Calculated properties

* Pt7MnSi2 (1 0 0) surface [I4/mmm, #139], film thickness 5.9 Å: HSE12s (remark: not the ground state) electronic density of states near the Fermi level (within about 0.2 eV) 0.328 states/eV per atom, spin polarization around the Fermi energy -4.44 %, maximum local spin moment 4.625 Bohr magnetons
* CuPt2 (0001) surface [P63/mmc, #194], film thickness 19.7 Å: HSE (remark: doubtful) electronic density of states near the Fermi level (within about 0.2 eV) 0.559 states/eV per atom
* Zn2PdTa (1 1 0) surface [P4/mmm, #123], film thickness 4.1 Å: r²SCAN (remark: doubtful: the k-mesh, or the interpolation on it, may be too coarse) electronic density of states near the Fermi level (within about 0.2 eV) 0.662 states/eV per atom
* AgCoRu2 (11-20) surface [P3m1, #156], film thickness 5.4 Å: GGA-PBEsol (remark: doubtful) electronic density of states near the Fermi level (within about 0.2 eV) 1.234 states/eV per atom, spin polarization around the Fermi energy -24.24 %, maximum local spin moment 1.717 Bohr magnetons
* Ga6FeY2, (111) thin film, ca. 15 Å thick, in the ordered crystal's own setting: LDA electronic density of states near the Fermi level (within about 0.2 eV) 0.515 states/eV per atom, spin polarization around the Fermi energy -23.45 %, maximum local spin moment 1.722 Bohr magnetons
* Sn2Au3Pd4 (0 1 0) surface [C2/m, #12], film thickness 8.3 Å: r²SCAN+D3(BJ) (remark: doubtful) electronic density of states near the Fermi level (within about 0.2 eV) 0.361 states/eV per atom
* Al12Re (0 0 1) surface [Im-3, #204], film thickness 11.2 Å: r²SCAN electronic density of states near the Fermi level (within about 0.2 eV) 0.348 states/eV per atom
* Au6PdMg (1 1 0) surface [Fmmm, #69], film thickness 11.7 Å: r²SCAN electronic density of states near the Fermi level (within about 0.2 eV) 0.325 states/eV per atom
* PdRhLaSi2 (1 0 0) surface [I-4m2, #119], film thickness 6.2 Å: r²SCAN electronic density of states near the Fermi level (within about 0.2 eV) 0.637 states/eV per atom
* RhY2Si2, (100) thin film, ca. 13 Å thick, in the ordered crystal's own setting: r²SCAN electronic density of states near the Fermi level (within about 0.2 eV) 0.624 states/eV per atom
* Pd2CuAl3 [P-3m1], (11-20) surface, 6.4 Å film: GGA-PBEsol electronic density of states near the Fermi level (within about 0.2 eV) 0.390 states/eV per atom
* ScHfSn [P4/nmm]: rev-vdW-DF2 electronic density of states near the Fermi level (within about 0.2 eV) 0.694 states/eV per atom